[r2SCAN+U] MnSO4 (Cmcm): calculated least direct gap = 5.03 eV
[HSE06 hybrid DFT] TaSrLi₃O₅ (P1̄): calculated least direct gap = 6.03 eV
[HSE06 hybrid DFT] InKP₂S₇ (C2): calculated least direct gap = 3.20 eV
[HSE06 hybrid DFT] Li₇N₂Cl (R3m): calculated least direct gap = 2.68 eV
[DFT (PBE)] antimony(III) oxyfluoride (Pnma): calculated least direct gap = 3.80 eV
[HSE06 hybrid DFT] Au₃CuI₄ (C2/m): calculated least direct gap = 2.69 eV
[HSE06 hybrid DFT] NaRb₂AsF₆ (Fm3̄m): calculated least direct gap = 6.09 eV
[HSE06+D3] NbS₂Cl₂ (C2/m): calculated least direct gap = 2.40 eV, density = 3.67 g/cm³, energy above competing phases = -65 meV/atom [experiment: density = 3.45 g/cm³ (monoclinic, X-ray density)]